Cd3AlGa2As3Se3 (space group Cm) / PBEsol / E<sub>f</sub>: -0.43 eV per atom
orthorhombic TaMoW<sub>2</sub>B<sub>2</sub> (space group No. 65) / PET-OMat-S (machine-learned potential) / E<sub>f</sub>: -0.36 eV per atom
monoclinic HfVS<sub>2</sub>Se<sub>2</sub> (space group No. 12) / HSE06+D3(BJ) (remark: doubtful: it includes the strain energy of another functional's geometry) / E<sub>f</sub>: -1.27 eV per atom
rhombohedral Ca<sub>4</sub>Ga<sub>2</sub>Al (space group No. 166) / r2SCAN / E<sub>f</sub>: -0.33 eV per atom
hexagonal BaPt (space group No. 194) / PBEsol / E<sub>f</sub>: -0.70 eV per atom
monoclinic Ga<sub>4</sub>N<sub>3</sub>As (space group No. 8) / PET-MAD-S 1.6 (machine-learned potential) / E<sub>f</sub>: -0.30 eV per atom
triclinic Au<sub>8</sub>ZnAl<sub>2</sub> (space group No. 2) / PET-OMAD-S (machine-learned potential) / E<sub>f</sub>: -0.24 eV per atom
rhombohedral Mg<sub>6</sub>Ga<sub>5</sub>N (space group No. 167) / r2SCAN+SOC / E<sub>f</sub>: -0.26 eV per atom
orthorhombic BaSr<sub>3</sub>PBr<sub>5</sub> (space group No. 44) / HSE06 / E<sub>f</sub>: -2.14 eV per atom
monoclinic CoSbP (space group No. 14) / PBEsol / E<sub>f</sub>: -0.46 eV per atom
monoclinic Nb<sub>2</sub>WMo<sub>2</sub>S<sub>10</sub> (space group No. 8) / r2SCAN+D3(BJ) / E<sub>f</sub>: -1.14 eV per atom
Mg2ScTiRh2Pt2 (space group P-42m) / SCAN (remark: doubtful: it includes the strain energy of another functional's geometry) / E<sub>f</sub>: -1.04 eV per atom
Pu2Zn3Ga (space group R-3m) / LDA (remark: doubtful: it includes the strain energy of another functional's geometry) / E<sub>f</sub>: -0.29 eV per atom
Pt3CuNiAl3 (space group I4mm) / SOGGA11 (remark: doubtful: it includes the strain energy of another functional's geometry) / E<sub>f</sub>: -0.53 eV per atom
Mg3La3Pt2Pd (space group P-62m) / r2SCAN / E<sub>f</sub>: -0.87 eV per atom
rhombohedral TaSi<sub>7</sub>C<sub>8</sub> (space group No. 160) / PET-OMAD-S (machine-learned potential) / E<sub>f</sub>: -0.17 eV per atom
rhombohedral SnGe<sub>3</sub> (space group No. 160) / LDA / E<sub>f</sub>: 0.04 eV per atom
monoclinic MgGa<sub>5</sub> (space group No. 12) / LDA (remark: doubtful: it includes the strain energy of another functional's geometry) / E<sub>f</sub>: -0.05 eV per atom
orthorhombic Pb<sub>3</sub>SeTe<sub>2</sub> (space group No. 59) / SG4 (remark: doubtful: it includes the strain energy of another functional's geometry) / E<sub>f</sub>: -0.39 eV per atom
tetragonal V<sub>3</sub>Mo<sub>2</sub>Ru (space group No. 123) / MS0 (remark: doubtful: it includes the strain energy of another functional's geometry) / E<sub>f</sub>: -0.28 eV per atom
Hf<sub>4</sub>S<sub>4</sub>TeSe<sub>3</sub>, atomically thin sheet / rev-vdW-DF2 (remark: doubtful: it includes the strain energy of another functional's geometry) / E<sub>f</sub>: -1.39 eV per atom
K2SiH6 (space group P-3m1) / LDA (remark: doubtful: it includes the strain energy of another functional's geometry) / E<sub>f</sub>: -0.37 eV per atom
InAlBAs₃ (space group Pm, no. 6) / PET-OMat-S (machine-learned potential) / E<sub>f</sub>: -0.03 eV per atom
CoPtNiSi3 (space group R3m) / r2SCAN / E<sub>f</sub>: -0.33 eV per atom